DFT results

HISS run on O interstitial defect in the vicinity of the monoclinic HfO2(001)/a-SiO2 interface, 5.2 Å into the amorphous SiO2 from interface 2, bonded to 1 O + 2 Si at charge +1, bonded to 2 Si at charge -2 (remark: one site in one model; the same calculation in HSE06 missed its lab check) finished: thermodynamic transition level ε(+1/0) referenced to the valence band maximum of monoclinic HfO2 = 0.35 eV